Calculated properties

Sc₂CS (space group R3̄m, No. 166) | r2SCAN (remark: without scattering by electrons) | κ_lat along the a axis at 300 K from the phonon Boltzmann equation in r2SCAN 18.83 W/m·K | phonon thermal conductivity along b at 300 K from r²SCAN Boltzmann transport calculations 18.83 W/m·K | r2SCAN BTE lattice thermal conductivity along c at 300 K 15.49 W/m·K | isotropic average of the lattice thermal conductivity tensor at 300 K without isotopic disorder (phonon Boltzmann equation, r2SCAN meta-GGA) 17.92 W/m·K | κ_L along the highest-κ direction at 300 K (r2SCAN, BTE) 18.83 W/m·K